First-principles data

With hybrid DFT (HSE06), we obtain for neutral V_S (site 7 of 8) in Nb3WS8 (Cm) (36-atom supercell) a density of states within about 0.4 eV of the Fermi level of 0.408 states/eV per atom.
Calculations on Ag3Cu3Al (R3m) with AM05 yield a density of states within about 0.4 eV of the Fermi level of 0.285 states/eV per atom.
Calculations on a vanadium substitutional on Ge in A15 Nb3Ge (1/8 substitution) with rev-vdW-DF2 yield a density of states within about 0.4 eV of the Fermi level of 1.008 states/eV per atom.
Calculations on Hf substituting for Zr (3-fold site) in Zr3C2Sn (P63/mmc) (1 in 18) with hybrid DFT (HSE06) yield a density of states within about 0.4 eV of the Fermi level of 0.222 states/eV per atom.
With HSEsol, we obtain for neutral V_Si (site 4 of 5) in HfCo2NiSi5 (P3m1) (36-atom supercell) a density of states within about 0.4 eV of the Fermi level of 0.255 states/eV per atom.
Calculations on P_S (site 2 of 2) in Hf2TaS4Se2 (P-3m1) (1/16 substitution) with r2SCAN+D3(BJ) yield a density of states within about 0.4 eV of the Fermi level of 0.253 states/eV per atom.
With hybrid DFT (HSE06), we obtain for neutral He_i in NiCu3 (C2/m) (32-atom supercell) a density of states within about 0.4 eV of the Fermi level of 0.243 states/eV per atom.
With DFT (PBEsol), we obtain for neutral V_La (next to 2 P, 1 Rh and 3 S) in La6RhP2S3 (C2/m) (36-atom supercell) a density of states within about 0.4 eV of the Fermi level of 0.421 states/eV per atom.
Calculations on Sc_Ti in TiPt7 (C2/m) (1/4 substitution) with r2SCAN+SOC yield a density of states within about 0.4 eV of the Fermi level of 0.790 states/eV per atom.
Calculations on neutral V_C (site 2 of 4) in Ge2Si3C2 (Cm) (42-atom supercell) with DFT (PBEsol) yield a density of states within about 0.4 eV of the Fermi level of 0.191 states/eV per atom.
Calculations on YbIr2 (Fd-3m) with r2SCAN-L yield a density of states within about 0.4 eV of the Fermi level of 0.865 states/eV per atom.
Calculations on W_Ti in Ti2PtNiCu2Al2 (P-4m2) (1/8 substitution) with DFT (r2SCAN) yield a density of states within about 0.4 eV of the Fermi level of 0.349 states/eV per atom.